{"compound": "Zr replacing Cu at the (211) twin in θ CuAl2", "system": "A = 0.74 nm² per solute", "method": "r²SCAN", "remark": "not checked against measurements; a lower, rearranged form isn't counted; the solute relaxes over 1 Å off that site", "solute segregation energy to the energetically preferred site from a substitutional site in bulk CuAl2 (negative if bound) [eV]": -1.23}
{"compound": "an O vacancy with added 2 H near the interface of SiO2 on the polar faces of 4H-SiC", "system": "2.6 Å into the amorphous SiO2 from interface 1, the Si face, (0001), of 4H-SiC against SiO2", "method": "HISS", "remark": "one site in one model; includes a wider rearrangement of the stack; its rebonding leaves an atom further out short of a bond; not checked against measurements", "−ΔE for the capture of 2 free H atoms, with q = +2 before and after capture [eV]": 5.69, "binding energy (positive if bound) relative to 2 free H atoms (Fermi level at the VBM of 4H-SiC) [eV]": 5.69}
{"compound": "hydroxylated monoclinic HfO2(-111) with terminal and bridging OH densities of 2.3 and 2.3 nm⁻² respectively", "system": "band of the Hf-O stretch of OH bonded to Hf (mixed with the motion of the slab's own bonds; torsion of OH bonded to Hf; one mode per cell) at the reacting site before the step O-H* + ZrCl4 → O-ZrCl3* + HCl, in-plane cell area of 1.3 nm²", "method": "rev-vdW-DF2", "remark": "such values missed their lab check in r2SCAN+rVV10; less sure, as it couples to atoms that were held", "harm. freq. [cm^-1]": 527}
{"compound": "Ti diffusion along the Σ17 (530)[001] symmetric tilt grain boundary in bcc Mo", "method": "r²SCAN", "remark": "this method missed its lab check", "E_m of the Ti–vacancy complex on Mo sites, ∥ [001] [eV]": 1.79, "E_m of the Ti–vacancy complex on Mo sites, ∥ [3-50] [eV]": 1.82, "activation energy for migration of the Ti interstitial or interstitialcy along [001] [eV]": 1.25}
{"compound": "single Fe adatom at a close-packed step of fcc Co(100)", "method": "RPBE", "energy at the lower step edge relative to the terrace [eV]": -0.352}
{"compound": "TiN(001)/a-Ta2O5/TiN(001) MIM structure with 5.2 added oxygen atoms per nm²", "system": "Ti atom (bonded to 3 O at 1.82 to 2.17 Å and 2 N at 2.09 to 2.21 Å; bonded to the added O; 1.0 Å outside the electrode's outer plane) at interstitial O (1.8 Å into the amorphous Ta2O5 from the electrode's outer plane) in a stack", "method": "LAK ΔSCF on r2SCAN geometries", "remark": "atoms' shifts narrowly missed their lab check; one small model of the interface; includes a wider rearrangement of the stack", "Ti 2p core-level shift (CLS) referenced to the same atom in the defect-free cell [eV]": 0.28}
{"compound": "Si–O bond cleavage in Si(OSiH3)3-OH (a cluster model of SiO2) by H3PO4 together with H3O⁺ in aqueous solution", "system": "extra explicit H2O: 3, etchant: 1 mol/L, preassociated, mechanism: associative", "method": "r2SCAN-D4/SMD//B3LYP-D4", "remark": "this method missed its lab check", "ΔG(separated reactants → reactant complex) at 25 °C [kJ/mol]": 28.1, "ΔG at 25 °C from the separated reactants to the first transition state (Si–O bond formation with hydrogen transfer) [kJ/mol]": 67.8, "Gibbs energy of the addition intermediate at 25 °C measured from the isolated reactants [kJ/mol]": 67.3, "G(product complex) − G(separated reactants) at 25 °C [kJ/mol]": 16.9}
{"compound": "bare Ag(111)", "system": "ordered monolayer of C6H6O (R-OH → RO* + ½ H2, R = phenyl), 4.63 molecules per nm², 2 per cell", "method": "r2SCAN+rVV10 on rev-vdW-DF2 geometries", "remark": "not checked against measurements", "reaction energy per molecule relative to the uncoated surface and gas-phase molecules (negative = favorable) [eV]": -0.38, "bare-substrate work function [eV]": 4.53}
{"compound": "bare 4H-SiC(11-20)", "system": "surface Si atom (bonded to 3 C, and to C of the adsorbate; 0.1 Å below the adsorbate-free surface's top heavy atom; Si-C 1.82 to 1.92 Å, Si-adsorbate C 1.91 Å) beside intact adsorbed aniline, coverage 0.93 per nm²", "method": "HSE06 ΔSCF on r2SCAN+rVV10 geometries", "Si 2p3/2 BE (vs. E_vac of the adsorbate-free surface, one-point calibration to experiment) [eV]": 105.34, "Si 2p3/2 binding energy shift relative to the substrate peak [eV]": -0.22}
{"compound": "the reactant complex of the gas-phase protolysis TiCpCl3 + N2H4 → Ti(NH2NH)CpCl2 + HCl", "system": "singlet", "method": "ωB97X-D3(BJ)", "Ti–Cl distance (bond broken in the reaction) [Å]": 2.44, "Mayer bond order of the Ti–Cl bond broken in the reaction": 0.82, "H–N distance (bond broken in the reaction) [Å]": 1.01, "Mayer bond order of the H–N bond broken in the reaction": 0.92, "Ti–N distance (bond formed in the reaction) [Å]": 2.14, "Mayer bond order (MBO) of the Ti–N bond created during the reaction": 1.02}
{"compound": "amorphous In-Ga-Zn oxide (In:Ga:Zn = 2:1:1)", "system": "In atom (bonded to 6 O; 2.56 Å from the defect) at interstitial H (charge +1; as a hydroxyl; nearest metals Zn at 2.5 Å, In at 2.6 Å, Zn at 2.7 Å, Ga at 2.9 Å and Zn at 2.9 Å)", "method": "LAK on r2SCAN geometries", "remark": "such values missed their lab check, which had only other elements; a learned potential made the glass; includes a lasting rearrangement of the glass", "indium-115 quadrupolar coupling C_Q [MHz]": 186}
{"compound": "α-cristobalite SiO2(101) slab bearing 4.9 single silanols (≡Si-OH) per square nanometer of surface", "system": "band of the Si-O stretch of O bonded to B and Si (mixed with the bend of OH bonded to Si; motion of the slab's own bonds; one mode per cell) at the reacting site after the step O-H* + BCl3 → O-BCl2* + HCl, in-plane cell area of 1.6 nm²", "method": "r2SCAN+rVV10", "remark": "not checked against measurements; the product may have lower forms", "per-cell infrared absorption intensity for light polarized normal to the surface [km/mol]": 140}
{"compound": "a Ga dangling bond (backed by three As) near the interface of HfO2 on GaAs(110)", "system": "1.0 Å into the GaAs from interface 2, the lower (110) face of GaAs against HfO2, total charge 0, reaction: Ga• + H2 → Ga-H + H", "method": "r²SCAN", "remark": "one path at one site in one model; not checked against measurements", "reaction energy for infinitely separated reactants and products [eV]": 1.57}
{"compound": "the reaction Rh(Me-amd)(CO)2* → Rh(Me-amd)(CO)* + CO* on Rh(111) precovered with 1.9 Me-amd per nm²", "system": "1.57 nm² cell, Me-amd: N,N'-dimethylacetamidinate", "method": "rev-vdW-DF2", "remark": "this method missed its lab check on clean surfaces' barriers", "activation energy from the adsorbed reactant [eV]": 0.40, "energy of the activated complex relative to the reactant in the gas phase [eV]": -2.96}
{"compound": "the gas-phase abstraction RhH(PF3)4 + Cl → Rh(PF3)4 + HCl", "method": "transition-state theory with Eckart tunneling on ωB97M-V//ωB97X-D3(BJ)", "remark": "not checked against measurements; in ωB97M-V at 300 °C it's limited by collisions, so only an upper bound; overstated, as the saddle lies below the reactants", "log₁₀ of the rate coefficient in cm³ molecule⁻¹ s⁻¹ at 100 °C in the high-pressure limit": -9.4, "log₁₀ of the rate coefficient in cm³ molecule⁻¹ s⁻¹ at 200 °C in the high-pressure limit": -9.4, "log₁₀ of the rate coefficient in cm³ molecule⁻¹ s⁻¹ at 300 °C in the high-pressure limit": -9.3, "log₁₀ of the rate coefficient in cm³ molecule⁻¹ s⁻¹ at 400 °C in the high-pressure limit": -9.3}
{"compound": "adsorbed layer of O atoms on Al/Ru-terminated RuAl(110)", "system": "in-plane cell area 1.01 nm²", "method": "rev-vdW-DF2", "remark": "not checked against measurements; the surface itself rearranges; at best metastable in rev-vdW-DF2; may be far too high, as forms that rebuild the surface were set aside", "mean formation energy per adsorbate at 15.8 per nm², against O2(g) [eV]": -2.93}